Computed values

| Crystal | Symmetry | Case | Theory | Remark | Result |
|---|---|---|---|---|---|
| RuAl | Pm$\bar{3}$m, #221 | freestanding 2.32-nm-thick (110)-oriented thin film, 11 atomic layers, 300 K, current along [1-10] | RPBE on rescaled r²SCAN geometries | not checked against measurements; functionals differ widely on its moments | ballistic conductance per unit width G/W 27.3 G₀/nm; G$_{ballistic}$/A 0.902 ×10¹⁵ S/m²; ratio of ballistic conductance per cross-sectional area to that of the bulk 0.679; ratio of electrical conductivity to that of the bulk for a common constant relaxation time 0.558 |
| CuAl$_2$ | I4/mcm, #140 | substitutional Ga impurity at the Al site (Ga$_{Al}$) | RPBE | not checked against measurements | defect formation energy relative to the lowest-energy Ga site at the Cu-rich limit where a native defect becomes spontaneous 0.00 eV; defect formation energy relative to the lowest-energy Ga site at the Al-rich limit where a native defect becomes spontaneous 0.14 eV; formation energy above that of the most favorable Ga site, for chemical potentials at the middle of their allowed range 0.00 eV |
| coherent epitaxial Zn film on Rh(111) | - | - | rev-vdW-DF2 | the same calculation in r2SCAN+rVV10 missed its lab check on wetting | energy cost per film atom of growing monolayer 1 from strain-free bulk metal (negative when wetting is favoured) -0.84 eV; energy change per atom on transferring metal from its unstrained bulk to monolayer 2 -0.10 eV; energy change per atom on transferring metal from its unstrained bulk to monolayer 3 -0.03 eV; excess surface energy of the monolayer-covered substrate over the bare substrate, bulk-metal reference -2.14 J m-2; E$_b$ per atom at 1 ML vs. free atoms (positive = bound) 1.94 eV; energy per film atom to move the first monolayer from on top of the substrate to just below its top layer 0.27 eV |
| a-SiO$_2$ with 4.1 surface OH sites per nm² | - | band of the O-H stretch of hydrogen-bonded OH bonded to Si (the higher in wavenumber of 2 such; 2 modes per cell) at the reacting site after the step O-SiHCl2* + H2O → O-SiHCl(OH)* + HCl (earlier: SiHCl3 binds at O-H and loses Cl as HCl), 1.5 nm² cell | rev-vdW-DF2 | such values missed their lab check in r2SCAN+rVV10; one small patch, and a learned potential made the glass; the product may have lower forms | harmonic vibrational frequency (intensity-weighted average) 3311 cm⁻¹ |
| ZnInGaO4 | R3m | Zr on Zn's site, ordered model, charge +2 | HSE06 | its small supercell probably lowers the symmetry | zirconium–oxygen distance for the 3 closest oxygen neighbors 1.98 Å; radial force constant k$_r$ between Zr and each of its 3 nearest O neighbours 14.7 eV/Å²; d(Zr–O) for the 4th nearest O atom 2.00 Å; bond-stretching force constant k between Zr and its 4th closest O atom 12.5 eV/Å²; d(Zr–O) for the 5th nearest O atom 2.33 Å; bond-stretching force constant k between Zr and its 5th closest O atom 0.9 eV/Å² |
| a-GaZnO (Ga:Zn = 1:2) | - | O atom (bonded to 4 Zn at 1.93 to 2.02 Å), defect-free, quenched sample 1 | r²SCAN with semicore states | such values missed their lab check; a learned potential made the glass | electric quadrupole coupling constant C_Q of the O-17 nucleus -1.84 MHz |
| Br/Al(110) with 2.2 Br atoms nm⁻² adsorbed on the originally clean surface | - | removal of one surface atom as AlBr(g), 0.90 nm² cell | rev-vdW-DF2//r²SCAN+rVV10 | not checked against measurements; an upper bound | lowest removal energy found among the sites, with any ligands supplied by the surface 2.09 eV |
| rock-salt ZrN | - | r2SCAN structure | LAK + Boltzmann transport with a constant mean free path | the same calculation in r2SCAN missed its lab check | apparent carrier concentration from the magnitude of the mean Hall coefficient at 295 K 5.03 ×10²² cm⁻³; μ$_H$/λ at 295 K (mean free path λ in nm) 1.85 cm² V⁻¹ s⁻¹ |
| layered hexagonal GaN alloyed with Ca and Hf (12.5% and 12.5% of the cation sublattice, respectively), flat layers imposed | - | stress-free, one quasi-random Ga36Ca6Hf6N48 cell | r²SCAN+rVV10 | - | effective coordination number of N 3.7; mean bond length around N 2.010 Å |
| antiferrodistortive SrTiO$_3$ | - | oxygen–titanium divacancy (Va$_{O}$–Va$_{Ti}$), charge -1, spin 1/2, on the O site with 4 Sr and 2 Ti at a mean 2.49 Å, about C1 symmetry, nucleus: Sr with 11 O at 2.51 to 2.84 Å, 2.51 Å from the atom with the most spin | DD-PBE0 on HSE06 geometries | this charge is never the stable one; some of the distortion may be the host's own; the isotropic part lacks core polarization | a$_{iso}$(⁸⁷Sr) 2.56 MHz; b(⁸⁷Sr) (hyperfine convention A∥ = a + 2b) -0.19 MHz |
| w-GaN with Mg at 18.8% of the metal sites and charge-balancing vacancies at 6.25% of the N sites | - | stress-free, one quasi-random Ga39Mg9N45 cell, single domain | LDA | not checked against measurements | piezoelectric coefficient e$_{33}$ 0.97 C/m²; piezoelectric coefficient e$_{31}$ -0.45 C/m²; piezoelectric coefficient e$_{15}$ -0.34 C/m²; piezoelectric stress constant e$_{31}$,f of a clamped thin film -0.73 C/m² |
| c-[CCCHCHCHCH]* → CCHCHCHCHC* on Ru(0001) | - | - | harmonic transition-state theory on rev-vdW-DF2 | this method missed its lab check on barriers | 200 °C forward rate constant, log10(k/s⁻¹) 5.3; 300 °C forward rate constant, log10(k/s⁻¹) 6.7; 400 °C forward rate constant, log10(k/s⁻¹) 7.7; decadic logarithm of the backward rate coefficient in s⁻¹ at 300 °C -0.6 |
| a-InGaO (In:Ga = 1:1) | - | Ga atom (with a share of the trapped electrons; neighbours O at 1.87, 1.88 and 2.03 Å; nearest metal In at 2.68 Å; 3.89 Å from the defect) at interstitial H (charge -1; as a hydroxyl; nearest metals Ga at 2.4 Å, Ga at 2.5 Å, Ga at 2.5 Å, Ga at 2.8 Å and In at 2.9 Å) | r2SCAN | a learned potential made the glass; it may ionize in a larger cell; metals trap two of the electrons, and in HSE06 such forms are almost never as stable as charge +1; includes a lasting rearrangement of the glass | change in s-orbital occupation in the atomic sphere relative to the same atom in the defect-free structure 0.11 |
| amorphous Si$_3$N$_4$ with surface densities of 4.3 NH$_2$ and 4.3 NH per nm² | - | reaction N-H* + Ti(NMe2)4 → N-Ti(NMe2)3* + HNMe2 (Ti(NMe2)4 = tetrakis(dimethylamido)titanium) at a full inhibitor layer of acetylacetone (enol) (bound by Hacac + NH2* → C5H7O2* + NH3; 3.4 per nm²), less one molecule per cell,, 1.16 nm² cell | rev-vdW-DF2//r²SCAN+rVV10 | not checked against measurements; its edge-sharing tetrahedra may be unusually reactive; one patch of a glass that a learned potential made; the slab has a lower form | energy change of reaction from isolated reactants to adsorbed products 1.86 eV; ΔE$_r$ for non-interacting reactants going to non-interacting products 0.78 eV |
| bare TiN(100) | - | reaction Ru(dmbd)(CO)3 → Ru(CO)3* + dmbd* (Ru(dmbd)(CO)3 = tricarbonyl(2,3-dimethylbutadiene)ruthenium) at a full inhibitor layer of butanal (bound by butanal → C4H7O* + ½ H2; 5.6 per nm²), less one molecule per cell,, 1.78 nm² cell, gas at 10 Pa | transition-state theory on rev-vdW-DF2//r²SCAN+rVV10 | not checked against measurements; from a constrained structure, not a true saddle; its electronic state is in doubt; the inhibitors move aside, over an unknown barrier; with estimated vibrations | lg(k/s⁻¹) for the reaction starting from the adsorbed state, 250 °C -30.3 |
| gas-phase reaction Pt(dmap)2 + H2O → Pt(OH)(dmap) + Hdmap | - | dmap: 1-dimethylamino-2-propoxo | r²SCAN-D4//PBE0-D3(BJ) | not checked against measurements | ΔrH(298 K) 173.9 kJ mol⁻¹ |
| the reaction HCHO* → HCO* + H* on Si-terminated TaSi2(10-12) | - | - | optB88-vdW//rev-vdW-DF2 | not checked against measurements; the surface itself rearranges | reaction energy with each species adsorbed separately 0.50 eV |
| amorphous In-Zn oxide (In:Zn = 1:1) | - | In atom (bonded to 6 O; 3.90 Å from the defect) at interstitial H (charge -1; as H on metal; nearest metals In at 1.7 Å, In at 1.9 Å, In at 2.7 Å, In at 2.8 Å and In at 3.4 Å) | HSE06 on r²SCAN geometries | such values missed their lab check, which had only other elements; a learned potential made the glass; usually not the lowest form at this charge | nuclear quadrupole interaction constant C_Q(¹¹⁵In) -190 MHz |
| Co | P63/mmc | cleavage through a sheet of In on Co sites in the (0001) plane, 4.78 In per nm² or 1 per 4 primitive cells of the plane, neutral cell, cut between atomic planes 1.98 Å apart | PBEsol | not checked against measurements | W$_{sep}$(with In) − W$_{sep}$(pure) per In atom for rigid cleavage -1.26 eV; ideal cleavage strength (rigid separation) 30.4 GPa; relative change in peak traction with respect to the pure crystal -16.3 % |
| amorphous HfO2 with 6.7 OH per nm² | - | reaction O-H* + Ru(EtCp)2 → O-Ru(EtCp)* + EtCpH (Ru(EtCp)2 = bis(ethylcyclopentadienyl)ruthenium) at a full inhibitor layer of 3-hexyne (bound by hexyne + H* → C6H11*; 2.5 per nm²), less one molecule per cell,, 1.19 nm² cell, gas at 10 Pa | transition-state theory on optB88-vdW//r²SCAN+rVV10 | not checked against measurements; crowded by its periodic images; from a constrained structure, not a true saddle; one patch of a glass that a learned potential made; with estimated vibrations | lg(r$_{net}$ / s⁻¹) per site, competing pathways excluded, T = 150 °C -15.3; lg(r$_{net}$ / s⁻¹) per site, competing pathways excluded, T = 250 °C -11.9; lg(r$_{net}$ / s⁻¹) per site, competing pathways excluded, T = 350 °C -10.1 |
| amorphous In-Ga-Zn oxide (In:Ga:Zn = 3:2:1) | - | In atom (with a share of the trapped electrons; neighbours O at 2.20, 2.21, 2.30, 2.31 and 2.33 Å; nearest metal In at 2.85 Å; 4.74 Å from the defect) at interstitial H (charge -1; as a hydroxyl; nearest metals Zn at 2.6 Å, Ga at 2.6 Å, In at 2.8 Å, Ga at 2.9 Å and Zn at 3.3 Å) | r2SCAN | such values missed their lab check, which had only other elements; a learned potential made the glass; metals trap two of the electrons, and in HSE06 such forms are almost never as stable as charge +1; includes a lasting rearrangement of the glass | nuclear quadrupole interaction constant C_Q(¹¹⁵In) 208 MHz; asymmetry parameter of the nuclear quadrupole interaction 0.54 |
| gas-phase dissociative electron attachment e⁻ + GaCl(OiPr) → Ga(OiPr) + Cl⁻ | - | - | r²SCAN-D4//ωB97X-D3(BJ) | not checked against measurements | 0 K thermochemical limit for the reaction -1.18 eV |
| tin in place of an tantalum atom in amorphous TaC | - | mean over sites | RPBE on r²SCAN geometries | not checked against measurements; a learned potential made the glass; some hops don't start from their lowest state; sites were chosen for an easy hop of the host's atom | binding energy of the solute–V_Ta pair at neighbouring sites (positive = bound) 0.83 eV |
| amorphous phase of Si$_2$N$_2$O | - | one Ar atom, at one cell's bottleneck, in a ring of 6 Si, 5 N and 1 O atoms, centred 1.82 Å from the nearest atom of the undisturbed glass, closest contact Ar to N 2.39 Å | r²SCAN on r²SCAN+rVV10 geometries | not checked against measurements; a learned potential made the glass | permeation barrier (highest point on the lowest-barrier path through the glass, relative to the free gas) 4.87 eV; diffusion barrier (highest point on the lowest-barrier path through the glass, relative to the lowest-energy site) 3.74 eV |
| pair of neutral N and Hf atoms in vacuum | - | lowest electronic state found, relative to the separate atoms | scalar-relativistic LDA | not checked against measurements | energy relative to the separated atoms at R = 0.2 Å 8002.4 eV; energy relative to the separated atoms at R = 0.25 Å 4866.5 eV; energy relative to the separated atoms at R = 0.3 Å 3161.7 eV; energy relative to the separated atoms at R = 0.35 Å 2122.0 eV; energy relative to the separated atoms at R = 0.4 Å 1459.6 eV; energy relative to the separated atoms at R = 0.45 Å 1031.4 eV |
| amorphous TiO2 with 4.1 OH per nm² | - | methoxo(methyl)bis(methylcyclopentadienyl)hafnium adsorbed, 1.46 nm² cell | transition-state theory on HSE06-D3(BJ)//r²SCAN+rVV10 | not checked against measurements; one patch of a glass that a learned potential made | Arrhenius desorption activation energy of the intact molecule at 250 °C 1.64 eV; log10 of the rate coefficient for molecular desorption in s⁻¹ at 150 °C 2.3; log10 of the rate coefficient for molecular desorption in s⁻¹ at 250 °C 6.0; log10 of the rate coefficient for molecular desorption in s⁻¹ at 350 °C 8.6; log10 of the rate coefficient for molecular desorption in s⁻¹ at 450 °C 10.4 |
| Rh adatom on the Al-terminated RhAl(210) surface (CsCl structure) | - | ideal cut, lowest-energy termination | r2SCAN | this method missed its lab check on pure metals' adatoms; uses lower magnetic states in which it wasn't relaxed | diffusion barrier E$_m$ along [001] 1.56 eV; diffusion activation energy Q = E$_f$ + E$_m$ along [001], stoichiometric crystal at 300 °C 2.19 eV |
| amorphous In-Ga-Zn-O (In:Ga:Zn = 3:1:1) | - | H atom (neighbours In at 1.84 Å (which has 5 O), In at 1.96 Å (4 O); nearest O at 2.79 and 2.80 Å) at an O vacancy holding one H (charge 0; as H on metal; the missing O was bonded to 3 In; nearest metals In at 2.0 Å, In at 2.1 Å, In at 2.1 Å, Ga at 3.5 Å and In at 3.8 Å) | r2SCAN | a learned potential made the glass; it may ionize in a larger cell; this form is never the stable one in HSE06 | s-orbital spin population in the atom's PAW sphere 0.025 electrons |
| the reaction SiHN(CH3)2* → N(CH3)2* + SiH* on Mo(111) | - | - | rev-vdW-DF2 | not checked against measurements | reaction energy with each species adsorbed separately -0.20 eV |
| MoSi$_2$ | I4/mmm, #139 | freestanding 1.13-nm-thick (110)-oriented thin film, 5 atomic layers, with 5.6 H atoms/nm² adsorbed in an ordered layer on the top face, 300 K, current along [1-1-1] | PBEsol on rescaled r²SCAN geometries | not checked against measurements | ballistic conductance per unit width G/W 4.75 G₀/nm; G$_{ballistic}$/A 0.326 ×10¹⁵ S/m²; ratio of ballistic conductance per cross-sectional area to that of the bulk 2.09; ratio of electrical conductivity to that of the bulk for a common constant relaxation time 1.38; ballistic conductance relative to the clean film along the same crystal direction 0.952 |
| clean GaN(11$\bar{2}$0) surface | - | reaction In (adatom) + Ga (top layer) → In (top layer) + Ga (adatom) (incorporation of an adatom), 1.14 nm² cell | r²SCAN+rVV10 | includes a rearrangement of the surface | mean bond length ⟨d(In–host)⟩ in the adatom configuration 2.87 Å; avg. In-host bond distance (top-layer site) 2.31 Å |
| Ga$_2$O$_3$ (amorphous) | - | Ga atom (bonded to 5 O; 3.68 Å from the defect) at an O vacancy (charge 0; the missing O was bonded to 4 Ga; nearest metals Ga at 1.4 Å, Ga at 2.0 Å, Ga at 2.1 Å, Ga at 2.2 Å and Ga at 3.4 Å) | r2SCAN | such values missed their lab check; a learned potential made the glass | ⁷¹Ga C_Q -13.0 MHz; asymmetry parameter of the nuclear quadrupole interaction 0.77 |